Computed values

Compound; Case; Method; Remark; Result
TiN(111) surface with a full O monolayer at bulk-continuation N sites, one in three O present as O-H; RuO4 adsorbed, lateral cell area: 0.93 nm²; r²SCAN+rVV10; includes a rearrangement of the surface; "shortest distance from the molecule's O to the surface's Ti 1.81 Å; shortest distance from the molecule's O to the surface's H 1.75 Å; max. Δd/d0 of the molecule's Ru-O bonds on adsorption 17 %; net charge of the adsorbed molecule by Bader charge analysis -1.55 e"
amorphous TiO2 with 4.1×10¹⁴ OH/cm²; "tricarbonyl(trimethylenemethane)ruthenium adsorbed on a full inhibitor layer of butanethiol (bound by BuSH + OH* → C4H9S* + H2O; 2.7 per nm²), lateral cell area: 1.46 nm²"; r²SCAN+rVV10; one patch of a glass that a learned potential made; "shortest distance from the molecule's O to the surface's Ti 2.97 Å; precursor Ru height above the top non-hydrogen atom of the undisturbed layer -1.3 Å; net charge of the adsorbed molecule by Bader charge analysis -0.03 e"
bare C54-TiSi2(001); "tricarbonyl(trimethylenemethane)ruthenium adsorbed on a full inhibitor layer of bis(dimethylamino)dimethylsilane (bound by SiMe2(NMe2)2 → SiC4H12N* + C2H6N*; 1.3 per nm²), 1.57 nm² cell"; r²SCAN+rVV10; the slab has a lower form; "shortest distance from the molecule's O to the surface's Ti 2.07 Å; shortest distance from the molecule's C to the surface's Ti 2.17 Å; precursor Ru height above the top non-hydrogen atom of the undisturbed layer 0.1 Å"